## Sc3PtGa3Si2 in P-62m
PBEsol results
lowest optical phonon at the zone centre (negative if imaginary): 108.9 cm⁻¹
resistivity from phonons at 300 K (in the basal plane): 46.12 μΩ cm
resistivity from phonons at 300 K (along c): 70.05 μΩ cm
electron-phonon coupling constant λ: 0.604
electrons' mean free path at 300 K: 4.754 nm

## AuCN in R3m
rVV10 results
lowest optical phonon at the zone centre (negative if imaginary): 227.6 cm⁻¹

## NiSi in Pmmn, +1.12% shear strain between [001] and [010]
r2SCAN results
lowest optical phonon at the zone centre (negative if imaginary): 186.8 cm⁻¹

## Li2AlInSe4 in I-4
HISS results
lowest optical phonon at the zone centre (negative if imaginary): 75.29 cm⁻¹